DFT results

Sc5Si3 (I4/mcm), (101) surface, 11.9 Å film
functional: rev-vdW-DF2
remark: doubtful: it includes the strain energy of another functional's geometry
γ_surf: 1.49 J/m²

Co-Ni-Al compound CoNi3Al4 (C2/m, #12), substitutional Cu impurity at the Co site (CuCo), 1 out of 4
functional: r2SCAN
DOS near EF (about ±0.4 eV): 0.381 states/eV per atom
electron spin polarization in an energy window around EF: -11.47 %
total spin moment per cell: 3.872 μ_B
maximum atom-resolved spin moment: 1.155 μ_B

cesium zinc indium phosphide CsZnInP2 (C2/m, #12), (010) slab, 8.3 Å thick layer
functional: r2SCAN
VBM depth below vacuum: 3.79 eV

Ca2MgSbBi (Cmc21, #36), (010) slab, 8.7 Å thick layer
functional: N12-SX
remark: doubtful: it includes the strain energy of another functional's geometry
γ_surf: 0.56 J/m²

ordered Mg2RhSn0.5Ge0.5 (P-6m2, #187), (11-20) slab, 4.4 Å thick layer
functional: PBEsol
computed electronic band gap: 0.00 eV

CuIn2AsSe2 (I-4m2, #119), (100) slab, 4.2 Å thick layer
functional: LDA
electron affinity χ: 4.56 eV

Sc5RhGa4 (P4/mmm), (110) surface, 9.3 Å film
functional: HSE12
vacuum work function: 3.84 eV

ScTiPd2 (P4/mmm)
functional: LDA
remark: doubtful: it includes the strain energy of another functional's geometry
heat of formation: -0.67 eV per atom